r²SCAN gives dissolved Cu in NiAl (space group Pm-3m, No. 221) (rich limits from the elemental reference phases or the onset of spontaneous vacancy formation, neglecting secondary compound phases) (remark: this method missed its lab check; this route is in doubt) a Q (V_Ni mechanism, equilibrium, Ni-rich, from the most stable site) of 4.76 eV and an equilibrium activation energy for diffusion by the Ni vacancy mechanism, relative to its most stable site (Al-rich limit) of 2.82 eV.